DFT results

1. amorphous SiO2 with a surface OH density of 4.1 nm⁻², band of the bend of OH bonded to Si (mixed with the Si-O stretch of OH bonded to Si; motion of the slab's own bonds; the 3rd highest in wavenumber of 3 such; 2 modes per cell) at the reacting site before the step O-H* + SiMe3(NC4H8) → O-SiMe2(NC4H8)* + CH4, 1.5 nm² cell: DFT (PBEsol) (remark: such values missed their lab check in r2SCAN+rVV10; one small patch, and a learned potential made the glass) harmonic wavenumber (intensity-weighted mean) 843 cm-1
2. monoclinic HfO2 [P21/c], Si on Hf's site next to interstitial Cu, charge -1, atom: Cu with 5 O at 2.04 to 2.42 Å, 1 Si at 2.16 Å and 3 Hf at 2.73 to 2.80 Å, part of the defect: r2SCAN ΔSCF (remark: such values missed their lab check, which had only other elements) core-level Cu 2p binding-energy shift (relative to Cu on Hf's site at charge -3) 1.62 eV, initial-state part of the Cu 2p shift (relative to Cu on Hf's site at charge -3) 2.12 eV, final-state (screening) part of the Cu 2p shift (relative to Cu on Hf's site at charge -3) -0.50 eV